Computed values

According to r²SCAN+D4, POBr3 (Pmn2_1, No. 31) (at the lattice parameters of POCl3) has an average electron effective mass of 1.50 m₀.